Q: What does HSE06 give for nitrogen substituting for oxygen in zircon-type hafnium orthosilicate (net spin 0 μB at charge +1 and 1 μB at charge 0) (remark: one charge is never the lowest (negative U); the same atoms are lower as another defect; the spin is unsure)?
A: The total mass-weighted distortion ΔQ (+1/0) is 5.94 amu^½ Å and the maximum displacement of any atom between the q = +1 and q = 0 geometries is 0.89 Å.

Q: What does RPBE//rev-vdW-DF2 give for SiH2Cl2 adsorbed on Co/Si-terminated CoSi(100) precovered with 0.6 iPr-dad per nm² (1.56 nm² cell, iPr-dad: 1,4-diisopropyl-1,4-diazabutadiene) (remark: the same calculation in rev-vdW-DF2 missed its lab check on clean surfaces; an adsorbed state may be short-lived)?
A: The energy of adsorption (negative = exothermic) is -0.86 eV.

Task: estimate the PBEsol result for the tungsten impurity atom on the (111) facet of iridium in Fm-3m (unreconstructed, with the B step (close-packed, with a triangular microfacet), on the vicinal (332) surface with terraces 12.5 Å wide, one W per 8.1 Å of step, with W in place of a step-edge Ir atom).
Answer: atomic magnetic moment of tungsten 0.0 μ_B

Task: estimate the HSE06 on r2SCAN+rVV10 geometries result for the polar Pca2₁ phase of HfO2 with 6.25 cat.% Al and 6.25 cat.% Nb ((001) film at -2% biaxial strain, one quasi-random Hf28Al2Nb2O64 cell, uniform polarization reversal with the polar and spacer layers swapping roles) (remark: not checked against measurements).
Answer: activation barrier for ferroelectric switching 82.6 meV per formula unit

Task: estimate the HSE06 result for a carbon-on-silicon antisite defect complexed with scandium substituting for silicon in 4H-silicon carbide (in its lowest form at each charge) (remark: its two charges lie on unlike sites or axes; a charge isn't stable at this strain; not checked against measurements).
Answer: ε(+1/0) − E_VBM at +2% biaxial (001) strain -0.180 eV

Task: estimate the HSE06 result for palladium substituting for gallium in wurtzite gallium(III) nitride in P63mc (charge 0, spin 3/2, about C3v symmetry, nucleus: Pd with 4 N at 2.09 Å, part of the defect and with the most spin).
Answer: site spin magnetisation (Voronoi-cell integration) 1.446 electrons, s-projected spin magnetization within the atom's PAW sphere -0.007 electrons, spin-up minus spin-down p occupation in the atom's PAW sphere 0.058 electrons, integrated d spin density inside the atomic PAW sphere 1.258 electrons and N_f↑ − N_f↓ in the atom's PAW sphere 0.002 electrons

Q: What does r2SCAN give for interstitial H in Ta in P42/mnm (most stable site, H next to 4 Ta)?
A: The lowest of the three local vibrational mode energies of H (host atoms fixed) is 132 meV, the ħω_2 of H in the frozen host (ω_1 ≤ ω_2 ≤ ω_3) is 157 meV and the vibrational quantum hν of H in a rigid host (stiffest of three modes) is 167 meV.

Q: What does RPBE on rescaled r2SCAN geometries give for an interstitial carbon atom in Mo3Al in Pm-3n (most stable site, C next to 4 Mo and 2 Al, C taken from CH4 with release of H2) (remark: not checked against measurements)?
A: The heat of solution without zero-point correction is 3.82 eV and the impurity solution energy after r2SCAN zero-point correction is 3.28 eV.

Q: What does HSE06 give for gallium vacancy near the heterointerface of pseudomorphic Al0.5Ga0.5N grown on GaN(0001) (6.2 Å into the GaN from interface 1, the Ga face, (0001), of GaN against Al0.5Ga0.5N, at a site bonded to 4 N) (remark: one site in one model; the defect moves or rebonds away from this site; this method missed its lab check)?
A: The vertical charge transition level above the GaN VBM (charge +4 → +3) is 1.24 eV, the Franck-Condon relaxation energy in charge state +3 after the vertical transition from +4 is 1.05 eV, the vertical charge transition level above the GaN VBM (charge +3 → +4) is -0.66 eV, the Franck-Condon relaxation energy in charge state +4 after the vertical transition from +3 is 0.84 eV and the mass-weighted distortion ΔQ (+4/+3) is 2.0 amu^½ Å.

Task: estimate the HSE06+D3(BJ)//r2SCAN+rVV10 result for one germanium atom adsorbed on a 1T-phase PtSe2 monolayer (remark: not checked against measurements).
Answer: adsorption energy referenced to the isolated gas-phase atom (negative if bound) -2.503 eV

Task: estimate the HISS result for a missing zinc atom in cubic zinc(II) selenide (net spin 0 μB at charge 0 and 1 μB at charge -1, in a metastable form at charge -1) (remark: one vibration describes it poorly; from an extrapolated curve; such values missed their lab check).
Answer: Huang–Rhys factor S for relaxation in charge state 0 from the geometry of charge state -1 51

Q: What does r2SCAN+rVV10 give for a single adatom of Co at a step of type A (square microfacet) on Pt(111) (remark: this method missed its lab check on metal adatoms; the slab's magnetism may be an artefact)?
A: The E_ad at the lower side of the step edge (isolated-atom reference, negative = stable) is -5.076 eV.